Simulation summary

According to r2SCAN+rVV10, amorphous Al49Y29Hf22 oxide (remark: a learned potential made the glass) has a Cahill-Pohl minimum thermal conductivity at 300 K of 1.1 W/(m K), a Cahill-Pohl minimum thermal conductivity at high temperature of 1.2 W/(m K), a longitudinal speed of sound of 5.71 km/s and a transverse speed of sound of 3.11 km/s. At the r2SCAN+rVV10 level, hafnium yttrium titanium oxide glass (Hf0.74Y0.15Ti0.11O1.925) (remark: a learned potential made the glass) shows a Cahill-Pohl minimum thermal conductivity at 300 K of 0.94 W/(m K), a Cahill-Pohl minimum thermal conductivity at high temperature of 1.0 W/(m K), a longitudinal speed of sound of 4.90 km/s and a transverse speed of sound of 2.57 km/s. According to r2SCAN+rVV10, silicon zirconium lanthanum phosphorus oxide glass (Si0.53Zr0.21La0.14P0.12O1.99) (remark: a learned potential made the glass) has a Cahill-Pohl minimum thermal conductivity at 300 K of 0.92 W/(m K), a Cahill-Pohl minimum thermal conductivity at high temperature of 1.0 W/(m K), a longitudinal speed of sound of 5.04 km/s and a transverse speed of sound of 2.84 km/s. At the r2SCAN+rVV10 level, indium hafnium oxide glass (In0.75Hf0.25O1.625) (remark: a learned potential made the glass) shows a Cahill-Pohl minimum thermal conductivity at 300 K of 0.84 W/(m K), a Cahill-Pohl minimum thermal conductivity at high temperature of 0.93 W/(m K), a longitudinal speed of sound of 4.66 km/s and a transverse speed of sound of 2.30 km/s.